DFT results

| Crystal | Space group | Theory | Remark | Calculated E_g [eV] |
|---|---|---|---|---|
| GaBP2 | #156 | revTPSS | doubtful: the gap is so narrow that the bands may be crossed or inverted | 0.11 |
| K2VBr3F | #71 | MS1 | not the ground state | 1.42 |